Simulation summary

With GGA-PBE, we obtain for the (010) surface plane of Si₃Ge (Cc) (13.5 Å slab, dangling bonds saturated with H) (remark: doubtful) a DOS within ~0.2 eV of EF of 0.033 states/eV per atom.

Calculations on the (100) surface plane of YPd₂Sb₂ (P4/nmm) (4.5 Å thin film) with GGA-PBEsol yield a DOS within ~0.2 eV of EF of 0.375 states/eV per atom.

Calculations on PtCuAl₄ (I422) with GGA-PBE (remark: doubtful: the k-mesh, or the interpolation on it, may be too coarse) yield a DOS within ~0.2 eV of EF of 0.399 states/eV per atom.

Calculations on a nanosheet of WPI (P6₃mc) (2-layer) with PBE+D3(BJ) yield a DOS within ~0.2 eV of EF of 0.497 states/eV per atom.

Calculations on a nanosheet of 1T-TiSe₂ (4-layer) with LDA yield a DOS within ~0.2 eV of EF of 0.330 states/eV per atom.

With BLYP, we obtain for the (001) surface of CoPd (C2/m) (4.4 Å film) a DOS within ~0.2 eV of EF of 1.260 states/eV per atom, a spin polarization near the Fermi level of -77.85 % and a largest single-site spin moment (m_max) of 1.955 μ_B.

With GGA-PBE, we obtain for TaN (P-6m2) a DOS within ~0.2 eV of EF of 0.035 states/eV per atom.

With LDA, we obtain for the (111) surface of Co (Fm-3m) (6.1 Å film) a DOS within ~0.2 eV of EF of 1.388 states/eV per atom, a spin polarization near the Fermi level of -77.19 % and a largest single-site spin moment (m_max) of 1.709 μ_B.

Calculations on the (0001) surface plane of HfTi₃ (P6₃/mmc) (9.3 Å thin film) with r²SCAN yield a DOS within ~0.2 eV of EF of 1.447 states/eV per atom.

With r2SCAN+rVV10, we obtain for the (010) surface of VW3Si8 (Immm) (7.9 Å film) a DOS within ~0.2 eV of EF of 0.585 states/eV per atom.

With r²SCAN, we obtain for a sheet of BiTaS4 (Cm) (3 layers) (remark: doubtful: the cells may differ in a second way, such as a distortion that only some of them made, so their differences needn't come from the stated change) a DOS within ~0.2 eV of EF of 0.240 states/eV per atom.

Calculations on AgInBi (Imm2) with r²SCAN yield a DOS within ~0.2 eV of EF of 0.420 states/eV per atom and an average electron speed at the Fermi level of 9.681 10⁵ m/s.